Simulation summary

Pca2₁ HfO2 with 3.12% Al on cation sites and 1.56% F on anion sites (stress-free, one quasi-random Hf31AlO63F cell) was studied in HSE06 (remark: not checked against measurements), where its computed Eg (counting any defect levels) equals 6.13 eV.

the gas-phase DEA reaction CoCl(OH) + e⁻ → Co(OH)⁻ + Cl was studied in r2SCAN-D4//ωB97X-D3(BJ) (remark: not checked against measurements), where its reaction threshold energy from thermochemistry at 0 K equals 3.34 eV.

heavily germanium-doped ZnO (P63mc, 2.78% of the zinc replaced, 1.2×10²¹ dopant atoms/cm³) (periodic array of neutral dopants, at the undoped r2SCAN lattice, no spin-orbit coupling) was studied in r²SCAN (remark: the same calculation in HSE06 missed its lab check), where its computed change in the gap between the host-like VBM and CBM on doping equals -0.189 eV.

Within r2SCAN-D4//PBE0-D3(BJ), the gas-phase reaction GaH2(NH2) → GaH + NH3 (remark: not checked against measurements) is found to have a reaction enthalpy ΔHr at T = 298 K of 130.2 kJ/mol.